Crystal  Space group  Functional  Position of the strongest infrared absorption band [cm^-1]  Absolute infrared intensity of the most intense band [km/mol]  sum of IR intensities [km/mol]  Largest ωLO among the polar modes [cm^-1]
orthorhombic perovskite NdScO₃  -  r2SCAN  334  756  5347  663
Rb₂KNiF₆  I4/mmm, tetragonal  r²SCAN+U and HSE06  478  724  1594  672
RhV₃S₆  P-1, triclinic  r²SCAN+U and PBEsol+U  352  677  3277  371
Al₃AsTe₃  Cm, monoclinic  r²SCAN+rVV10 and r²SCAN  309  445  2163  392
AsO2  Pnma  r²SCAN+rVV10 and r²SCAN  736  592  2112  967
Sr2FeScO5  Cmc21  r²SCAN+U and HSE06  235  1343  7188  694
BiVSbO6  C2/c  r²SCAN+U and HSE06  391  1619  12093  747
Na₂LiAlF₆  P2₁/c, monoclinic  r2SCAN  588  322  2551  699
Ba₂TmInSe₅  Cmc2₁, orthorhombic  r²SCAN+rVV10 and r²SCAN  143  249  1771  252
Ga₂TiO₅  P2₁, monoclinic  r2SCAN  529  1299  8213  873
BaZnGeSe₄  Ama2, orthorhombic  r²SCAN+rVV10 and r²SCAN  207  258  1167  305
Ca2BiSbO6  R3  r2SCAN  347  2939  9461  662